Relaxed structures from a DFT study of these cases, among others:
- the reaction O(surface) + 2 HF(g) → 2 F(surface) + H2O(g) on initially bare monoclinic HfO2(-111), after replacing 0.8 O per nm² by 2 F each
- the reaction O(surface) + F2(g) → 2 F(surface) + 1/2 O2(g) on initially bare monoclinic HfO2(-111), after replacing 0.8 O per nm² by 2 F each
- the reaction O(surface) + 2 HF(g) → 2 F(surface) + H2O(g) on initially bare monoclinic HfO2(-111), after replacing 1.5 O per nm² by 2 F each
- the reaction O(surface) + F2(g) → 2 F(surface) + 1/2 O2(g) on initially bare monoclinic HfO2(-111), after replacing 1.5 O per nm² by 2 F each
- the removal of one surface atom as HfF4(g) on initially bare monoclinic HfO2(-111), after replacing 1.5 O per nm² by 2 F each
- the reaction O(surface) + 2 HF(g) → 2 F(surface) + H2O(g) on initially bare monoclinic HfO2(-111), after replacing 3.1 O per nm² by 2 F each
- the reaction O(surface) + F2(g) → 2 F(surface) + 1/2 O2(g) on initially bare monoclinic HfO2(-111), after replacing 3.1 O per nm² by 2 F each
- the removal of one surface atom as HfF4(g) on initially bare monoclinic HfO2(-111), after replacing 3.1 O per nm² by 2 F each

They can include metastable forms and reference structures, such as a clean host or a free molecule. Learned potentials proposed many of the starting structures, and made any amorphous part.

The surface at one coverage (F2Hf36O71), relaxed in r2SCAN+rVV10 with the first 36 atoms held:
109
Lattice="11.8704 0 0 -4.9449 11.0328 0 0 0 28" pbc="T T F"
O 7.925 3.174 2
O 2.319 6.852 2
O -3.286 10.529 2
O 10.59 0.415 2.448
O 4.985 4.093 2.448
O -0.62 7.771 2.448
O 4.385 0.5 2.553
O -1.22 4.177 2.553
O 5.045 7.855 2.553
O 8.164 0.628 2.949
Hf 9.442 2.306 2.904
O 2.559 4.306 2.949
Hf 3.837 5.984 2.904
O -3.046 7.983 2.949
Hf -1.768 9.662 2.904
O 1.771 1.988 3.136
O 8.036 5.665 3.136
O 2.431 9.343 3.136
Hf 3.791 2.556 3.16
Hf -1.815 6.234 3.16
Hf 4.451 9.911 3.16
Hf 6.25 0.095 3.445
Hf 0.579 0.316 3.425
Hf 0.645 3.773 3.445
Hf 6.844 3.994 3.425
Hf 6.91 7.45 3.445
Hf 1.239 7.671 3.425
O 5.826 2.099 3.943
O 0.221 5.776 3.943
O 6.486 9.454 3.943
O -0.571 2.208 4.154
O 5.695 5.886 4.154
O 0.089 9.564 4.154
O 8.513 3.061 4.492
O 2.908 6.738 4.492
O -2.697 10.416 4.492
O 3.74 2.912 5.119
O -1.863 6.585 5.13
O 4.395 10.266 5.136
O 6.645 0.178 5.501
O 1.032 3.857 5.498
O 7.301 7.544 5.497
O 0.232 0.272 5.732
O 6.48 3.944 5.733
O 0.896 7.632 5.734
Hf 5.502 2.021 6.04
Hf -0.121 5.704 6.028
Hf 6.137 9.39 6.029
O 4.213 0.423 6.147
O -1.391 4.112 6.19
O 4.87 7.791 6.165
Hf -0.305 2.255 6.284
Hf 5.99 5.926 6.287
Hf 0.379 9.605 6.275
Hf 8.515 3.536 6.495
Hf 2.94 7.236 6.502
Hf -2.66 10.879 6.469
O 9.65 1.677 6.571
O 4.056 5.353 6.623
O -1.56 9.029 6.596
Hf 2.775 3.774 6.714
Hf -2.846 7.428 6.747
Hf 8.364 0.109 6.777
O 1.756 1.831 7.049
O 8.035 5.52 7.032
O 2.428 9.21 7.067
O 7.229 1.928 7.28
O 1.619 5.613 7.267
O -3.983 9.285 7.279
O 4.424 2.789 7.612
O -1.079 6.564 7.64
O 5.183 10.246 7.649
O -0.23 2.744 8.319
O 6.066 6.543 8.259
O 0.429 10.155 8.276
O 8.915 3.571 8.574
O 3.235 7.264 8.617
O -2.361 10.958 8.592
O 2.418 3.689 8.815
O -3.166 7.367 8.839
O 8.047 0.058 8.882
O 6.385 3.873 9.144
Hf 1.51 1.728 9.194
Hf 2.001 5.69 9.317
Hf 2.103 9.171 9.342
Hf -3.577 9.366 9.326
Hf 7.665 5.453 9.366
Hf 7.63 2.087 9.451
O 0.282 0.151 9.642
Hf 4.472 3.276 9.555
Hf -1.115 6.922 9.599
O 0.894 7.487 9.612
Hf 5.168 10.598 9.612
Hf -1.315 3.497 9.837
O 5.712 1.572 9.928
O 0.113 5.121 9.874
Hf 5.089 7.184 9.851
O 6.411 8.851 9.902
Hf -0.488 10.872 9.877
O 9.7 1.555 10.117
O 3.875 5.288 10.186
O -1.704 8.994 10.196
O 3.252 1.698 10.29
O -2.296 5.396 10.266
O 3.953 9.052 10.313
F 0.399 2.61 10.79
O 6.552 6.221 10.77
O 1.012 9.988 10.77
F 8.075 3.3 11.021

The surface at one coverage (F4Hf36O70), relaxed in r2SCAN+rVV10 with the first 36 atoms held:
110
Lattice="11.8704 0 0 -4.9449 11.0328 0 0 0 28" pbc="T T F"
O 7.925 3.174 2
O 2.319 6.852 2
O -3.286 10.529 2
O 10.59 0.415 2.448
O 4.985 4.093 2.448
O -0.62 7.771 2.448
O 4.385 0.5 2.553
O -1.22 4.177 2.553
O 5.045 7.855 2.553
O 8.164 0.628 2.949
Hf 9.442 2.306 2.904
O 2.559 4.306 2.949
Hf 3.837 5.984 2.904
O -3.046 7.983 2.949
Hf -1.768 9.662 2.904
O 1.771 1.988 3.136
O 8.036 5.665 3.136
O 2.431 9.343 3.136
Hf 3.791 2.556 3.16
Hf -1.815 6.234 3.16
Hf 4.451 9.911 3.16
Hf 6.25 0.095 3.445
Hf 0.579 0.316 3.425
Hf 0.645 3.773 3.445
Hf 6.844 3.994 3.425
Hf 6.91 7.45 3.445
Hf 1.239 7.671 3.425
O 5.826 2.099 3.943
O 0.221 5.776 3.943
O 6.486 9.454 3.943
O -0.571 2.208 4.154
O 5.695 5.886 4.154
O 0.089 9.564 4.154
O 8.513 3.061 4.492
O 2.908 6.738 4.492
O -2.697 10.416 4.492
O 3.742 2.916 5.118
O -1.867 6.594 5.136
O 4.395 10.277 5.127
O 6.644 0.173 5.501
O 1.035 3.861 5.497
O 7.308 7.539 5.501
O 0.225 0.274 5.731
O 6.49 3.954 5.732
O 0.903 7.642 5.731
Hf 5.504 2.02 6.037
Hf -0.13 5.713 6.023
Hf 6.155 9.384 6.037
O 4.872 7.784 6.133
O 4.214 0.425 6.16
O -1.394 4.114 6.173
Hf -0.295 2.261 6.289
Hf 5.997 5.934 6.285
Hf 0.361 9.619 6.288
Hf 8.519 3.545 6.499
Hf 2.949 7.22 6.472
Hf -2.684 10.867 6.469
O 9.665 1.678 6.599
O 4.059 5.359 6.624
O -1.556 9.032 6.581
Hf 2.774 3.774 6.712
Hf 8.371 0.124 6.752
Hf -2.853 7.457 6.784
O 1.764 1.833 7.045
O 8.041 5.53 7.057
O 2.422 9.202 7.074
O 7.235 1.936 7.27
O 1.625 5.622 7.266
O -3.972 9.289 7.286
O 4.444 2.808 7.602
O -1.069 6.573 7.64
O 5.103 10.166 7.618
O -0.193 2.842 8.299
O 6.076 6.576 8.257
O 0.445 10.149 8.326
O 8.919 3.576 8.58
O 3.254 7.291 8.591
O -2.285 10.959 8.563
O 2.435 3.696 8.81
O 8.039 0.051 8.875
O -3.156 7.403 8.886
O 0.189 0.192 9.199
Hf 1.504 1.726 9.188
O 6.411 3.873 9.162
Hf 2.189 9.105 9.208
Hf 2.026 5.688 9.315
Hf 7.698 5.472 9.353
Hf 7.628 2.083 9.457
Hf 4.498 3.283 9.539
Hf -3.547 9.426 9.463
Hf -1.07 6.917 9.594
O 0.961 7.506 9.645
Hf 5.173 10.622 9.558
Hf -1.297 3.504 9.825
O 5.721 1.518 9.932
O 0.164 5.123 9.919
Hf 5.126 7.204 9.861
Hf -0.637 10.877 9.852
O 6.418 8.914 9.97
O 9.719 1.558 10.087
O -1.472 8.91 10.061
O 3.292 1.729 10.225
O 3.903 5.312 10.165
O -2.276 5.383 10.258
O 3.934 9.048 10.292
F 0.391 2.54 10.776
O 6.581 6.239 10.765
F 1.062 9.987 10.8
F -3.016 10.603 11.041
F 8.065 3.235 11.056

The surface at one coverage (F8Hf36O68), relaxed in r2SCAN+rVV10 with the first 36 atoms held:
112
Lattice="11.8704 0 0 -4.9449 11.0328 0 0 0 28" pbc="T T F"
O 7.925 3.174 2
O 2.319 6.852 2
O -3.286 10.529 2
O 10.59 0.415 2.448
O 4.985 4.093 2.448
O -0.62 7.771 2.448
O 4.385 0.5 2.553
O -1.22 4.177 2.553
O 5.045 7.855 2.553
O 8.164 0.628 2.949
Hf 9.442 2.306 2.904
O 2.559 4.306 2.949
Hf 3.837 5.984 2.904
O -3.046 7.983 2.949
Hf -1.768 9.662 2.904
O 1.771 1.988 3.136
O 8.036 5.665 3.136
O 2.431 9.343 3.136
Hf 3.791 2.556 3.16
Hf -1.815 6.234 3.16
Hf 4.451 9.911 3.16
Hf 6.25 0.095 3.445
Hf 0.579 0.316 3.425
Hf 0.645 3.773 3.445
Hf 6.844 3.994 3.425
Hf 6.91 7.45 3.445
Hf 1.239 7.671 3.425
O 5.826 2.099 3.943
O 0.221 5.776 3.943
O 6.486 9.454 3.943
O -0.571 2.208 4.154
O 5.695 5.886 4.154
O 0.089 9.564 4.154
O 8.513 3.061 4.492
O 2.908 6.738 4.492
O -2.697 10.416 4.492
O 3.738 2.908 5.135
O -1.867 6.606 5.114
O 4.387 10.274 5.137
O 6.661 0.181 5.521
O 1.042 3.839 5.493
O 7.295 7.538 5.499
O 0.233 0.286 5.737
O 6.499 3.943 5.737
O 0.898 7.646 5.737
Hf 5.495 2.021 6.036
Hf -0.104 5.703 6.026
O -1.393 4.11 6.144
Hf 6.131 9.393 6.063
O 4.215 0.433 6.158
O 4.864 7.771 6.173
Hf -0.288 2.267 6.293
Hf 5.973 5.937 6.261
Hf 0.379 9.632 6.303
Hf 8.541 3.52 6.46
Hf 2.915 7.18 6.486
Hf -2.683 10.88 6.468
O 9.656 1.685 6.578
O 4.055 5.345 6.579
O -1.543 9.042 6.585
Hf -2.842 7.487 6.723
Hf 8.417 0.088 6.811
Hf 2.757 3.794 6.76
O 8.035 5.523 7.025
O 1.776 1.838 7.079
O 2.428 9.185 7.106
O 1.62 5.597 7.247
O 7.244 1.932 7.332
O -3.965 9.304 7.278
O 4.498 2.86 7.628
O -1.15 6.513 7.585
O 5.112 10.156 7.638
O -0.165 2.88 8.286
O 6.075 6.472 8.28
O 0.442 10.209 8.324
O 8.903 3.654 8.551
O 3.282 7.194 8.593
O -2.287 10.965 8.555
O -3.174 7.394 8.829
O 2.445 3.725 8.881
O 8.042 0.012 8.987
Hf 1.477 1.726 9.199
Hf 7.795 5.433 9.152
Hf 2.154 9.084 9.21
O 0.223 0.14 9.307
O 0.868 7.523 9.271
Hf 7.6 2.045 9.427
O 6.513 3.844 9.418
F 9.862 1.546 9.458
Hf 2.035 5.711 9.508
Hf -1.088 6.936 9.515
Hf -3.535 9.411 9.45
Hf 4.513 3.254 9.57
Hf -1.29 3.609 9.821
Hf 5.012 7.123 9.818
Hf 5.22 10.463 9.761
O 0.082 5.139 9.863
O 6.45 8.764 9.944
Hf -0.672 10.861 9.871
O 5.743 1.487 9.972
O -1.474 8.882 9.994
O 4.141 5.237 10.096
O 3.283 1.725 10.231
O 3.928 8.878 10.241
O -2.338 5.422 10.253
F 0.26 2.537 10.774
F 6.691 6.22 10.772
F 1.009 9.898 10.796
F 8.708 2.911 10.982
F -2.847 10.563 11.031
F 2.188 6.447 11.305
F 10.058 0.067 11.573

The surface at one coverage (F14Hf36O65), relaxed in r2SCAN+rVV10 with the first 36 atoms held:
115
Lattice="11.8704 0 0 -4.9449 11.0328 0 0 0 28" pbc="T T F"
O 7.925 3.174 2
O 2.319 6.852 2
O -3.286 10.529 2
O 10.59 0.415 2.448
O 4.985 4.093 2.448
O -0.62 7.771 2.448
O 4.385 0.5 2.553
O -1.22 4.177 2.553
O 5.045 7.855 2.553
O 8.164 0.628 2.949
Hf 9.442 2.306 2.904
O 2.559 4.306 2.949
Hf 3.837 5.984 2.904
O -3.046 7.983 2.949
Hf -1.768 9.662 2.904
O 1.771 1.988 3.136
O 8.036 5.665 3.136
O 2.431 9.343 3.136
Hf 3.791 2.556 3.16
Hf -1.815 6.234 3.16
Hf 4.451 9.911 3.16
Hf 6.25 0.095 3.445
Hf 0.579 0.316 3.425
Hf 0.645 3.773 3.445
Hf 6.844 3.994 3.425
Hf 6.91 7.45 3.445
Hf 1.239 7.671 3.425
O 5.826 2.099 3.943
O 0.221 5.776 3.943
O 6.486 9.454 3.943
O -0.571 2.208 4.154
O 5.695 5.886 4.154
O 0.089 9.564 4.154
O 8.513 3.061 4.492
O 2.908 6.738 4.492
O -2.697 10.416 4.492
O 3.737 2.933 5.131
O -1.881 6.591 5.129
O 4.386 10.254 5.133
O 6.65 0.176 5.51
O 1.045 3.852 5.506
O 7.309 7.527 5.504
O 0.236 0.277 5.75
O 6.495 3.95 5.718
O 0.894 7.63 5.754
O 4.194 0.429 6.129
Hf 5.47 2.023 6.059
O -1.407 4.107 6.137
Hf -0.123 5.708 6.055
Hf 6.132 9.393 6.063
Hf 5.972 5.929 6.214
O 4.884 7.764 6.192
Hf -0.288 2.279 6.275
Hf 0.372 9.627 6.275
O 9.652 1.686 6.54
Hf 8.533 3.517 6.454
Hf 2.935 7.196 6.506
O -1.561 9.035 6.548
Hf -2.681 10.871 6.461
O 4.077 5.361 6.614
Hf 8.409 0.092 6.786
Hf 2.809 3.764 6.792
Hf -2.796 7.446 6.781
O 1.772 1.846 7.066
O 7.962 5.526 7.077
O 2.423 9.193 7.068
O 7.241 1.928 7.296
O 1.638 5.593 7.281
O -3.983 9.262 7.314
O 4.469 2.813 7.635
O -1.172 6.468 7.63
O 5.125 10.19 7.629
O -0.159 2.885 8.271
F 6.05 6.524 8.308
O 0.466 10.245 8.263
O 8.89 3.603 8.53
O -2.368 10.96 8.538
O 3.228 7.292 8.615
O 8.014 0.019 8.947
O 2.467 3.726 8.971
O -3.213 7.348 8.954
Hf 1.464 1.73 9.17
Hf 7.799 5.378 9.194
Hf 2.094 9.084 9.174
F 9.871 1.526 9.334
F -1.388 8.887 9.341
O 0.225 0.116 9.44
Hf 7.578 2.033 9.388
O 6.498 3.801 9.386
Hf 1.958 5.736 9.394
O 0.825 7.489 9.377
Hf -3.657 9.386 9.411
F 4.304 5.296 9.607
Hf 4.515 3.174 9.777
Hf -1.307 3.527 9.827
Hf -1.112 6.829 9.756
Hf 5.14 10.498 9.759
Hf -0.679 10.908 9.814
O 5.71 1.42 9.913
O 0.091 5.091 9.909
O 6.325 8.76 9.919
O 3.214 1.615 10.225
O 9.497 5.252 10.264
Hf 4.849 7.281 10.306
O 3.789 9.033 10.313
F 6.672 6.175 10.683
F 0.244 2.489 10.766
F 0.839 9.841 10.762
F 8.72 2.786 10.949
F -2.498 10.159 10.959
F 2.805 6.482 11.056
F 10.03 0.193 11.53
F -1.261 7.509 11.539
F 4.517 3.68 11.621
F 4.973 7.356 12.172

The surface at one coverage (F18Hf36O63), relaxed in r2SCAN+rVV10 with the first 36 atoms held:
117
Lattice="11.8704 0 0 -4.9449 11.0328 0 0 0 28" pbc="T T F"
O 7.925 3.174 2
O 2.319 6.852 2
O -3.286 10.529 2
O 10.59 0.415 2.448
O 4.985 4.093 2.448
O -0.62 7.771 2.448
O 4.385 0.5 2.553
O -1.22 4.177 2.553
O 5.045 7.855 2.553
O 8.164 0.628 2.949
Hf 9.442 2.306 2.904
O 2.559 4.306 2.949
Hf 3.837 5.984 2.904
O -3.046 7.983 2.949
Hf -1.768 9.662 2.904
O 1.771 1.988 3.136
O 8.036 5.665 3.136
O 2.431 9.343 3.136
Hf 3.791 2.556 3.16
Hf -1.815 6.234 3.16
Hf 4.451 9.911 3.16
Hf 6.25 0.095 3.445
Hf 0.579 0.316 3.425
Hf 0.645 3.773 3.445
Hf 6.844 3.994 3.425
Hf 6.91 7.45 3.445
Hf 1.239 7.671 3.425
O 5.826 2.099 3.943
O 0.221 5.776 3.943
O 6.486 9.454 3.943
O -0.571 2.208 4.154
O 5.695 5.886 4.154
O 0.089 9.564 4.154
O 8.513 3.061 4.492
O 2.908 6.738 4.492
O -2.697 10.416 4.492
O 3.722 2.916 5.122
O -1.883 6.594 5.122
O 4.382 10.271 5.122
O 6.637 0.164 5.499
O 1.032 3.842 5.499
O 7.297 7.519 5.499
O 0.23 0.277 5.722
O 6.495 3.955 5.722
O 0.89 7.632 5.722
Hf 5.464 2.034 6.058
Hf -0.141 5.712 6.058
Hf 6.124 9.39 6.058
O 4.21 0.412 6.175
Hf -0.296 2.25 6.209
O -1.395 4.09 6.175
Hf 5.969 5.927 6.209
O 4.871 7.768 6.175
Hf 0.364 9.605 6.209
Hf 8.537 3.522 6.505
Hf 2.931 7.199 6.505
Hf -2.674 10.877 6.505
O 9.671 1.689 6.596
O 4.066 5.367 6.596
O -1.539 9.044 6.595
Hf 8.407 0.098 6.78
Hf 2.801 3.775 6.78
Hf -2.804 7.453 6.78
O 1.706 1.861 7.066
O 7.971 5.538 7.066
O 2.366 9.216 7.066
O 7.231 1.923 7.258
O 1.626 5.601 7.258
O -3.979 9.278 7.259
O 4.431 2.814 7.611
O -1.174 6.491 7.611
O 5.091 10.169 7.611
F -0.221 2.859 8.286
F 6.044 6.536 8.286
F 0.439 10.214 8.286
O 8.842 3.616 8.598
O 3.237 7.294 8.598
O -2.369 10.972 8.598
O 8.019 0.049 8.922
O 2.414 3.726 8.922
O -3.191 7.404 8.922
Hf 1.498 1.701 9.18
Hf 7.764 5.378 9.18
Hf 2.158 9.056 9.18
O 0.15 0.151 9.275
O 6.415 3.829 9.274
O 0.81 7.506 9.275
Hf 7.498 2.059 9.388
Hf 1.893 5.736 9.388
Hf -3.712 9.414 9.388
F 9.844 1.629 9.595
F 4.239 5.307 9.594
F -1.366 8.985 9.593
Hf 4.473 3.191 9.767
Hf -1.133 6.869 9.767
Hf 5.133 10.546 9.767
O 5.632 1.421 9.882
O 0.027 5.099 9.882
O 6.293 8.776 9.882
O 3.14 1.691 10.312
Hf -1.43 3.604 10.307
O 9.405 5.369 10.312
Hf 4.836 7.282 10.307
O 3.8 9.047 10.312
Hf -0.77 10.959 10.308
F 0.367 2.502 10.665
F 6.633 6.18 10.665
F 1.027 9.857 10.665
F 8.347 2.852 11.02
F 2.742 6.529 11.02
F -2.862 10.207 11.02
F 10.213 0.052 11.587
F 4.608 3.73 11.586
F -0.998 7.409 11.586
F -1.338 3.666 12.167
F 4.928 7.344 12.167
F -0.677 11.022 12.167

The surface at one coverage (F28Hf36O58), relaxed in r2SCAN+rVV10 with the first 36 atoms held:
122
Lattice="11.8704 0 0 -4.9449 11.0328 0 0 0 28" pbc="T T F"
O 7.925 3.174 2
O 2.319 6.852 2
O -3.286 10.529 2
O 10.59 0.415 2.448
O 4.985 4.093 2.448
O -0.62 7.771 2.448
O 4.385 0.5 2.553
O -1.22 4.177 2.553
O 5.045 7.855 2.553
O 8.164 0.628 2.949
Hf 9.442 2.306 2.904
O 2.559 4.306 2.949
Hf 3.837 5.984 2.904
O -3.046 7.983 2.949
Hf -1.768 9.662 2.904
O 1.771 1.988 3.136
O 8.036 5.665 3.136
O 2.431 9.343 3.136
Hf 3.791 2.556 3.16
Hf -1.815 6.234 3.16
Hf 4.451 9.911 3.16
Hf 6.25 0.095 3.445
Hf 0.579 0.316 3.425
Hf 0.645 3.773 3.445
Hf 6.844 3.994 3.425
Hf 6.91 7.45 3.445
Hf 1.239 7.671 3.425
O 5.826 2.099 3.943
O 0.221 5.776 3.943
O 6.486 9.454 3.943
O -0.571 2.208 4.154
O 5.695 5.886 4.154
O 0.089 9.564 4.154
O 8.513 3.061 4.492
O 2.908 6.738 4.492
O -2.697 10.416 4.492
O 3.716 2.902 5.136
O -1.857 6.63 5.127
O 4.395 10.305 5.099
O 6.638 0.169 5.492
O 1.045 3.845 5.51
O 7.289 7.476 5.47
O 0.224 0.316 5.688
O 6.508 3.981 5.746
O 0.9 7.62 5.737
Hf 6.16 9.371 6.034
Hf 5.458 2.035 6.055
Hf -0.111 5.73 6.087
O 4.232 0.401 6.215
Hf -0.291 2.259 6.237
O -1.384 4.125 6.159
O 4.864 7.772 6.155
Hf 0.379 9.609 6.233
Hf 5.985 5.96 6.312
Hf 8.538 3.573 6.47
Hf 2.938 7.159 6.488
Hf -2.716 10.849 6.485
O 9.677 1.704 6.639
O 4.064 5.342 6.612
O -1.51 9.065 6.607
Hf 8.386 0.11 6.697
Hf -2.83 7.53 6.704
Hf 2.782 3.76 6.803
O 2.427 9.188 7.037
O -3.943 9.29 7.036
O 1.68 1.859 7.13
O 8.043 5.573 7.087
O 7.25 1.941 7.235
O 1.634 5.572 7.339
O 4.428 2.759 7.632
O 5.075 10.168 7.572
O -1.113 6.613 7.653
F -0.236 2.973 8.32
F 0.509 9.997 8.322
O 6.136 6.627 8.354
F 2.572 0.036 8.544
O 8.883 3.648 8.543
O 3.313 7.297 8.592
F -0.06 0.527 8.709
O 7.98 0.062 8.836
F -3.121 7.495 8.802
O 2.447 3.625 8.956
O 6.411 3.817 9.1
Hf 7.679 5.382 9.196
Hf 2.22 9.029 9.157
Hf 1.543 1.698 9.267
Hf 7.683 2.117 9.31
F 4.234 5.243 9.544
O 0.917 7.425 9.45
Hf 5.078 10.755 9.52
Hf 2.088 5.716 9.59
Hf 4.552 3.192 9.717
F -0.014 5.108 9.695
Hf -1.155 7.051 9.672
F 6.5 9.046 9.657
F 5.83 1.511 9.939
O 9.608 1.648 9.972
Hf 5.047 7.343 9.976
O -2.365 5.513 10.144
F -1.276 9.069 10.078
O 4.016 9.156 10.11
F 3.265 1.678 10.332
Hf -1.533 3.578 10.262
F 0.31 2.516 10.636
F 1.335 0.038 10.755
F 6.486 5.999 10.754
F 8.175 3.422 10.896
F 1.315 9.599 10.941
F 3.32 6.855 11.014
F -3.447 7.828 11.215
F 1.915 4.833 11.268
F 5.88 10.747 11.42
F 4.838 3.618 11.54
F -0.589 7.348 11.652
F 5.826 8.125 11.776
Hf 7.484 9.441 11.779
F -1.377 3.774 12.116
Hf -0.443 9.483 12.059
F 4.675 0.323 12.178
F -2.385 9.655 12.541
F 7.146 9.608 13.61
F 0.309 8.962 13.688
